Simulation summary

## rhombohedral C₆H₁₈B₃Cl₆N₃Pb₃ in R3c
r²SCAN+D3(BJ) results
remark: doubtful
hole effective mass (harmonic mean over directions): 1.894 m_0

## trigonal Cd₅Pb₃S₈ in P3m1
r2SCAN results
remark: doubtful
hole effective mass (harmonic mean over directions): 2.865 m_0

## rhombohedral CH₆BF₄N₃ in R3m, pressure: 3 GPa
mTASK results
remark: doubtful
hole effective mass (harmonic mean over directions): 4.005 m_0

## tetragonal WO₃ in P4/ncc, +3.6% uniaxial strain parallel to [100]
optB88-vdW results
hole effective mass (harmonic mean over directions): 1.585 m_0